Simulation summary

We ran PET-OMat-S (machine-learned potential) on In₅P₃S₃ [Pmm2, #25] and found that its incompressibility is 35 GPa.
When Mg5TiIr6 [Immm] is calculated with PET-OMAD-S (machine-learned potential), the incompressibility is 164 GPa.
When Hf₄MoPd [P4/mmm, #123] is calculated with MACE-MPA-0 (machine-learned potential), the incompressibility is 133 GPa.
We ran DFT-PBEsol on Mg₄Au₅Cu [P4/mmm, #123] and found that its incompressibility is 103 GPa.
We ran PET-OMAD-S (machine-learned potential) on Ba3LiZn2Cd3Ga6 [C2] and found that its incompressibility is 42 GPa.
We ran SevenNet-0 (machine-learned potential) on Ca₄Mg₄Si₃Ge [I4mm, #107] and found that its incompressibility is 54 GPa.
When Cu12GaGe3 [Fmm2] is calculated with PET-OMAD-S (machine-learned potential), the incompressibility is 126 GPa.
When Ti₄Ga₂Sn₅Ge [Cm, #8] is calculated with MACE-MPA-0 (machine-learned potential), the incompressibility is 101 GPa.
We ran rVV10 on RhMn2NiSe8 [C2/m] (remark: not the ground state) and found that its incompressibility is 49 GPa.
We ran PET-OMAD-S+D3(BJ) (machine-learned potential) on TiSn₄S₅Se₅ [Cm, #8] (remark: doubtful: it relaxed to a cell whose proportions differ from the given one's by over 8%) and found that its incompressibility is 45 GPa.
We ran PET-OMat-S (machine-learned potential) on Ag₁₂SnSb₃ [Fmm2, #42] and found that its incompressibility is 75 GPa.
When zinc indium selenide (ZnIn₂Se₄) [P4̄2m, #111] is calculated with DFT-PBEsol, the incompressibility is 39 GPa.
When Sc₂AgGa₂ [C2/m, #12] is calculated with MACE-MPA-0 (machine-learned potential), the incompressibility is 75 GPa.
We ran SevenNet-l3i5 (machine-learned potential) on BaPdO3 [P63mc] and found that its incompressibility is 66 GPa.
When CdZnTe₂ [I4̄2d, #122] is calculated with PET-OMat-S (machine-learned potential), the incompressibility is 38 GPa.
We ran PET-MAD-S 1.6 (machine-learned potential) on KInH [R-3m] and found that its incompressibility is 20 GPa.